First-principles data

At the r²SCAN (VASP) level, Be_Al at the (111) intrinsic stacking fault in cubic Al [Fm-3m] (remark: not checked against measurements) shows a ΔE_seg (site adjacent to the fault plane, nearest position, negative = segregation favored) of 0.042 eV and a ΔE_seg (most favorable site near the fault, negative = segregation favored) of -0.006 eV.